PbCoMn₂ [F-43m] / r2SCAN-L / N(E) within ~0.2 eV of EF 0.738 states/eV per atom / average vF 2.859 10⁵ m/s / DOS spin polarization near EF -43.04 % / largest single-site spin moment (m_max) 3.744 μB
Sc₂SbSe [R-3m] / DFT (PBEsol) / N(E) within ~0.2 eV of EF 0.478 states/eV per atom / average vF 4.906 10⁵ m/s
TiIrNi2Ge2 [P4mm] / HSE12s / N(E) within ~0.2 eV of EF 0.688 states/eV per atom / single-crystal elastic constant C11 217.7 GPa / single-crystal elastic constant C12 178.3 GPa / single-crystal elastic constant C13 194.6 GPa / single-crystal elastic constant C33 255.1 GPa / single-crystal elastic constant C44 -450.4 GPa
lithium ruthenate (Li₂RuO₃) [Immm] / PBEsol+SOC / N(E) within ~0.2 eV of EF 0.484 states/eV per atom / largest single-site spin moment (m_max) 0.849 μB / maximum on-site orbital magnetic moment (absolute value) 0.039 μB
AgCu₃V₆ [Amm2], +2% biaxial strain in the (100) plane, other dimensions held / vdW-DF2 / N(E) within ~0.2 eV of EF 0.864 states/eV per atom
CoGaF₆ [R-3], at 5 GPa / DFT (PBEsol) / N(E) within ~0.2 eV of EF 0.735 states/eV per atom / DOS spin polarization near EF -100 % / largest single-site spin moment (m_max) 3.110 μB
LaLuBi2 [P4/mmm] / HSE12s / N(E) within ~0.2 eV of EF 0.086 states/eV per atom
Mn₂Ge [P6₃/mmc], +2.25% biaxial strain in the (0001) plane / DFT (PBEsol) / N(E) within ~0.2 eV of EF 0.940 states/eV per atom / DOS spin polarization near EF -14.82 % / largest single-site spin moment (m_max) 2.361 μB / MCA energy (positive for easy-axis anisotropy) 0.180 meV per atom / magnetocrystalline anisotropy energy per unit volume (positive values favor an easy axis) 2.287 MJ/m³ / μ_orb of the most magnetic element 0.033 μB
BaSbAs2 [C2/m], at 2 GPa / HSE06 hybrid DFT / N(E) within ~0.2 eV of EF 0.028 states/eV per atom
VNdO₃ [Pm-3m] / PBEsol+U+SOC / N(E) within ~0.2 eV of EF 0.836 states/eV per atom / maximum on-site orbital magnetic moment (absolute value) 2.734 μB
In₂La [P6/mmm], on the lattice of GdIn2 / SCAN+rVV10 / N(E) within ~0.2 eV of EF 0.574 states/eV per atom / average vF 4.938 10⁵ m/s
gallium selenide (GaSe) [F-43m] / HSE06 hybrid DFT / N(E) within ~0.2 eV of EF 0.646 states/eV per atom / average vF 4.679 10⁵ m/s
MgPd5Al4 [P4/mmm], -2% biaxial strain in the (100) plane / SCAN / N(E) within ~0.2 eV of EF 0.329 states/eV per atom
LaIrSiP [P4/nmm] / DFT (PBEsol) / N(E) within ~0.2 eV of EF 0.363 states/eV per atom / GH 66.52 GPa / polycrystalline Young's modulus (Hill) 168.2 GPa / single-crystal elastic constant C11 234.5 GPa / single-crystal elastic constant C12 110.6 GPa / single-crystal elastic constant C13 49.55 GPa
CuCdAs [I4₁md], on the lattice of CaCuAs / r2SCAN meta-GGA / N(E) within ~0.2 eV of EF 0.323 states/eV per atom
GaCo₄Ru₃ [P4/mmm] / r2SCAN meta-GGA / N(E) within ~0.2 eV of EF 1.227 states/eV per atom
Au3Ag [Pmm2] / r2SCAN meta-GGA (remark: doubtful) / N(E) within ~0.2 eV of EF 0.298 states/eV per atom
Cr₂ZrSiC₄ [P3m1] / optB88-vdW / N(E) within ~0.2 eV of EF 0.493 states/eV per atom
Ga₄Ti₂Hf [Immm], at 4 GPa / DFT-LDA / N(E) within ~0.2 eV of EF 0.462 states/eV per atom
SmIr3B [Pm-3m], +1.5% biaxial strain in the (001) plane / WC / N(E) within ~0.2 eV of EF 1.840 states/eV per atom / DOS spin polarization near EF 71.03 % / largest single-site spin moment (m_max) 5.233 μB
rammelsbergite (nickel diarsenide) / optB88-vdW / N(E) within ~0.2 eV of EF 0.409 states/eV per atom
Pb₂Mg₅SrO [Cm] / rMS-RPBEl / N(E) within ~0.2 eV of EF 0.287 states/eV per atom
Cr₂TiS₆ [C2/m], -1.5% uniaxial strain along [010] / r2SCAN+rVV10 / N(E) within ~0.2 eV of EF 0.383 states/eV per atom / DOS spin polarization near EF 54.28 % / largest single-site spin moment (m_max) 2.515 μB / energy relative to the unstrained structure 1.420 meV per atom / σ (uniaxial, tension positive) -1.742 GPa
SnNiFe [F-43m] / PBEsol+SOC (remark: doubtful: the k-mesh, or the interpolation on it, may be too coarse) / N(E) within ~0.2 eV of EF 1.519 states/eV per atom